Computed values

SrPu₂H₈ [C2/m, no. 12] | r²SCAN | calculated min. direct gap 0.93 eV | calculated electronic band gap E_g with SOC included 0.65 eV
CoP4O12 [P21] | HSE | calculated min. direct gap 1.40 eV
NaCaScF₆ [P4₂nm, no. 102] | HSE | calculated min. direct gap 9.25 eV | calculated electronic band gap E_g with SOC included 9.25 eV
Ca₅Sn₂As₆ [Pbam, no. 55] | HSE | calculated min. direct gap 0.90 eV | calculated electronic band gap E_g with SOC included 0.79 eV | calculated minimum direct band gap with spin-orbit coupling 0.83 eV
Ba10(PO4)6S [P-3] | HSE | calculated min. direct gap 4.25 eV | calculated electronic band gap E_g with SOC included 4.24 eV
In5Br4Cl [R-3m] | HSE | calculated min. direct gap 1.58 eV | calculated electronic band gap E_g with SOC included 1.53 eV
scandium sesquisulfide [P1̄, no. 2] | GW (G0W0 from r2SCAN) | calculated min. direct gap 3.27 eV | quasi-particle pole strength at the valence band top 0.76 | quasiparticle weight at the conduction band minimum 0.75 [measured: Sc2S3 (Fddd): band gap = 2.78 eV]
CsCdRhBr₆ [P312, no. 149] | HSE | calculated min. direct gap 3.21 eV | calculated electronic band gap E_g with SOC included 3.15 eV
Cs₂Ag₂MnBr₆ [R3̄m, no. 166] | HSE | calculated min. direct gap 2.80 eV
CaBi(BO₃)₂ [R3̄, no. 148] | HSE | calculated min. direct gap 2.23 eV
Gd(HF)(BF₄)₂F [P2₁/m, no. 11] | r²SCAN | calculated min. direct gap 6.10 eV
Ra3Mn2O8 [R-3m] | r2SCAN+U | calculated min. direct gap 2.16 eV | calculated electronic band gap E_g with SOC included 2.13 eV
K2NaAlH6 [Fm-3m] | HSE | calculated min. direct gap 3.94 eV | calculated electronic band gap E_g with SOC included 3.49 eV
TlFePuO6 [P-31c] | HSE | calculated min. direct gap 2.22 eV
KTl2MgF5 [Immm] | HSE | calculated min. direct gap 4.57 eV | calculated electronic band gap E_g with SOC included 4.27 eV | calculated minimum direct band gap with spin-orbit coupling 4.42 eV
Ra₂ScNbO₆ [Fm3̄m, no. 225] | HSE | calculated min. direct gap 4.25 eV | calculated electronic band gap E_g with SOC included 4.19 eV | calculated minimum direct band gap with spin-orbit coupling 4.19 eV